Simulation summary

Crystal  Symmetry  Functional  Result
ScTiPd₂  #225  r²SCAN  number of 3d electrons per scandium atom in filled states 1.8; centroid of the occupied Sc 3d PDOS (EF = 0) -2.71 eV; number of 3d electrons per titanium atom in filled states 2.8; centroid of the occupied Ti 3d PDOS (EF = 0) -1.92 eV; number of 4d electrons per palladium atom in filled states 9.3; centroid of the occupied Pd 4d PDOS (EF = 0) -3.88 eV
Ca₃AgAu₂  #123  r²SCAN  cell volume per atom 23.9 Å^3/atom
SrGd₂Al₂O₇  #139  r²SCAN  avg. spin mag. moment per Gd (own + induced) 7 μB
NiI3  R-3  r²SCAN+U+rVV10  abs(m_spin) on Ni (SOC) 1.39 μB
ordered Cs₀.₅K₀.₅VCl₄  #148  r²SCAN+U+rVV10 shifted to the HSE06 gap  direct optical absorption onset E_onset at 1 μm⁻¹ 3.63 eV; theoretical offset of the absorption onset above the band gap 0.03 eV; direct optical absorption onset E_onset at 10 μm⁻¹ 3.74 eV; direct optical absorption coefficient α at λ = 589 nm 0.00 per μm; maximum theoretical PV efficiency for a 0.5-micrometer-thick absorber (direct absorption only) 0.8 %
BaPt  #63  r²SCAN  real part of the dielectric function at 633 nm 5.8; absorptive part ε2 of the complex permittivity for 633 nm light 13
LaMg₄Ni₂  #136  r²SCAN  bare intraband plasma frequency ħω_p 3.42 eV; smallest principal Drude plasma energy ħω_p 3.08 eV; ħω of the lowest plasmon 11.53 eV; −ε′/ε″ (633 nm) 0.59; solar energy absorption of an opaque layer 31 %; T_vis of a 10 nm film 24 %
CuAl  P213  r²SCAN  reflectivity at 450 nm 75 %; reflectivity at 550 nm 77 %; reflectivity at 633 nm 76 %; reflectivity at 650 nm 75 %
Rb₂AgCaCl₅  #36  r²SCAN+rVV10  electric field gradient Vzz at Ag 9.69 ×10²¹ V/m²; electric field gradient asymmetry η at the silver nucleus 0.60; electric field gradient Vzz at Ca 1.24 ×10²¹ V/m²; electric field gradient asymmetry η at the calcium nucleus 0.14; absolute value of eQV_zz/h at the calcium nucleus 1.23 MHz; maximum calcium nuclear quadrupole resonance (NQR) frequency 0.262 MHz
YPtAg2  I4/mmm  r²SCAN  ε2^inter(3 eV) 16; ε2^inter(5 eV) 7.1
ordered SnTe₀.₅Se₀.₅  #26  r²SCAN+rVV10  stiffness coefficient c11 69.5 GPa; stiffness coefficient c12 29.6 GPa; stiffness coefficient c13 8.6 GPa; stiffness coefficient c22 33.9 GPa; stiffness coefficient c23 13.5 GPa; stiffness coefficient c33 55.4 GPa
Fe₃Pt₄Ga  #47  r²SCAN  magnetic moment per atom 1.35 Bohr magnetons per atom